SiCl adsorbed on Ni-terminated δ-Ni2Si(100) (axes b < a < c) precovered with 9.6 SiCl per nm², 1.05 nm² of surface per periodic cell by rev-vdW-DF2 (remark: the surface itself rearranges; the layer rearranges into a higher form than its reference, and a lower one may exist; an adsorbed state may be short-lived) -> shortest bond from adsorbate Si to surface Ni 2.16 Å, shortest bond from adsorbate Si to surface Si 2.79 Å, Si-Cl bond length within the adsorbate 2.06 Å